r2SCAN+rVV10 gives orthorhombic FrRb₃At₄ in Cmmm a Rb 4p orbital occupancy per atom of 6.0, a DOS-weighted average of E − E_VBM over occupied Rb 4p states of -9.87 eV, an At 6p orbital occupancy per atom of 5.7 and a DOS-weighted average of E − E_VBM over occupied At 6p states of -0.47 eV.
r2SCAN+rVV10 predicts that orthorhombic Fr₂PdAs₂ in Cmcm has a cell volume per atom of 34.7 Å3/atom.
r2SCAN+rVV10 gives Ga2AlAsTe3 in Cm an elastic tensor component C44 of 31.1 GPa, an elastic tensor component C55 of 26.2 GPa, an elastic tensor component C66 of 18.0 GPa, an elastic tensor component C15 of -3.2 GPa, an elastic tensor component C25 of 5.5 GPa and an elastic tensor component C35 of -10.7 GPa.
r²SCAN gives tetragonal BaAlGeF in P4/nmm a CIE L* of 65, a CIELAB red-green coordinate a* of 2, a colour coordinate b* of -13 and a CIE 1976 a,b chroma of 14.